With r²SCAN, we obtain for P2 S3 Sc6 Sn1 [C2/m] a mean Bader basin volume (Sc) of 11.0 Å³, a mean Bader basin volume (Sn) of 32.7 Å³, a mean Bader basin volume (P) of 27.6 Å³ and a mean Bader basin volume (S) of 26.2 Å³.
Calculations on Br5 Pr1 Sm1 [P2$_1$/m] with HSE06 (remark: 4f levels left out) yield a computed least direct gap of 1.04 eV.
Calculations on La1 Sc2 Zn3 [P4/mmm] with r²SCAN yield a nearest neighbours (Sc–Zn) of 2.85 Å and a nearest neighbours (La–Zn) of 3.26 Å.
With r²SCAN, we obtain for Al1 Co1 Fe6 [P4/mmm] a log moment slope with log volume of 0.57 and a hydrostatic bulk modulus of 168 GPa.
With r²SCAN, we obtain for O6 Sr3 W1 [Cc] a mean Bader charge (Sr) of 1.62 e, a mean Bader charge (W) of 3.12 e and a mean Bader charge (O) of -1.33 e.
Calculations on Ir1 Ta1 Ti4 [C2/m] with r²SCAN yield a bulk modulus of 163 GPa.
Calculations on Rb1 Sb2 Se4 [P-1] with r2SCAN+rVV10 yield a volume of 29.9 Å³/atom.
With r²SCAN, we obtain for K2 O6 Sn1 Tl2 [C2/m] an electron mass (along b) of 0.31 m_e, an electron mass (along a) of 0.32 m_e and an electron mass (normal to the ab plane) of 0.58 m_e.
Calculations on Ca2InBi6 [C2/m] with r2SCAN+rVV10 yield a states at Fermi level with spin-orbit coupling of 0.49 per eV per atom.
With r²SCAN, we obtain for Al1 Cu2 La1 Mg1 [I-4m2] (remark: elastically unstable) an elastic constant (C11) of 74.5 GPa, an elastic constant (C12) of 78.3 GPa, an elastic constant (C13) of 66.3 GPa, an elastic constant (C33) of 83.4 GPa, an elastic constant (C44) of 34.0 GPa and an elastic constant (C66) of 10.4 GPa.
Calculations on Cr1 Mn1 V3 [Cmcm] with r²SCAN yield a field gradient Vzz (Cr) of -0.47 ×10²¹ V/m², a field gradient's asymmetry (Cr) of 0.29, a quadrupole coupling size (Cr) of 1.69 MHz, a highest NQR line (Cr) of 0.856 MHz, a field gradient Vzz (Mn) of 0.26 ×10²¹ V/m² and a field gradient's asymmetry (Mn) of 0.42.
Calculations on C$_{28}$H$_{20}$N$_2$O$_4$ [P-1] with r2SCAN+rVV10 yield an electrons per atom (filled shells, C 2p) of 2.7, a band centre from the valence band top (filled shells, C 2p) of -4.96 eV, an electrons per atom (filled shells, H 1s) of 0.7, a band centre from the valence band top (filled shells, H 1s) of -5.89 eV, an electrons per atom (filled shells, O 2p) of 4.4 and a band centre from the valence band top (filled shells, O 2p) of -4.43 eV.
With r²SCAN, we obtain for Ag1 In3 Zr12 [P4/mmm] (remark: metallic, and in good metals electrons carry most of the heat) a bulk over shear modulus of 2.16, a longitudinal sound speed of 4.71 km/s, a transverse sound speed of 2.52 km/s, a mean sound speed of 2.81 km/s, a Debye temperature of 299 K and a minimum lattice thermal conductivity of 0.69 W/(m K).
With r²SCAN, we obtain for Bi1 Np1 O6 Rb2 [Fm-3m] a formation energy of -2.19 eV/atom.
With r²SCAN, we obtain for Zr8C3N3S2 [P-3m1] a reflectance (450 nm) of 37 %, a reflectance (550 nm) of 57 %, a reflectance (633 nm) of 60 % and a reflectance (650 nm) of 62 %.
With r2SCAN+rVV10 shifted to the HSE06 gap, we obtain for InS [P-6m2] a computed onset above band gap of 0.08 eV, an onset of direct absorption at 10 per μm of 3.42 eV, a direct absorption at 589 nm of 2.1 per μm and an efficiency of an ideal solar cell 0.5 μm thick by direct absorption of 24.9 %.
With r²SCAN, we obtain for Co1 Ge1 Pt6 [Fmmm] a mean Bader charge (Co) of 0.67 e, a mean Bader charge (Pt) of -0.24 e and a mean Bader charge (Ge) of 0.77 e.
Calculations on Hf9 Ni1 W4 [P6$_3$/mmc] with r²SCAN yield a volume of 19.7 Å³/atom.
Calculations on K4 Np3 S8 Sc1 [R-3m] with HSE06 yield a computed band gap of 1.19 eV.
With r²SCAN, we obtain for Ag2 F7 Sn1 [C2/c] a mean Bader charge (Ag) of 1.11 e, a mean Bader charge (Sn) of 2.83 e and a mean Bader charge (F) of -0.72 e.
Calculations on MnNi6Pt12 [R-3] with r²SCAN yield a net magnetic moment of 0.71 μB/atom.
With r²SCAN, we obtain for Fe1 Na3 Se3 [P2$_1$/c] a gap slope with pressure of -38.8 meV/GPa, a computed gap slope with log volume of 0.95 eV, a computed least direct gap slope with log volume of 0.75 eV, a log moment slope with log volume of 0.05 and a hydrostatic bulk modulus of 24.5 GPa.
With r²SCAN, we obtain for As1 Mg1 Pd1 Pt4 [P4/mmm] an electrons per atom (filled shells, As 4p) of 3.4 and a band centre from the Fermi level (filled shells, As 4p) of -5.51 eV.
Calculations on Cu6 O8 Y1 [Fm-3m] with r²SCAN yield a shear modulus of 45.3 GPa, a Young's modulus of 123 GPa, a Poisson ratio of 0.36, a density of 5.06 g/cm³, a hydrostatic bulk modulus of 144 GPa and a universal anisotropy index of 0.07.